Simulation summary

Formula; Space group; Theory; Lowest zone-centre optic mode frequency (negative when imaginary) [cm-1]
LiSi2P3; Imm2; SevenNet-l3i5 (machine-learned potential); 100.2